Calculated properties

compound & space group & case & method & total magnetic moment difference (cell with one vacancy minus perfect cell) [μB] \\
\hline
CaCrSi4O10 & No. 130 & v_O⁰ & r2SCAN+U & 0.00 \\
CaCdN & No. 129 & v_N⁰ & r²SCAN & 0.00 \\
strontium gallium tantalate (Sr2GaTaO6) & No. 87 & v_O⁰ & r²SCAN & 0.00 \\
AgAuS2 & P21/c & neutral Ag vacancy & r²SCAN & 0.00 \\
Ba2CoWO6 & No. 225 & v_O⁰ & r2SCAN+U & 2 \\
KCoO2 & I-42d & neutral O vacancy & r2SCAN+U & 0.00 \\
Na2Si2O5 & P21/c & neutral Si vacancy & r²SCAN & 0.00 \\
mercuric molybdate (HgMoO4) & No. 15 & v_O⁰ & r²SCAN & 0.00 \\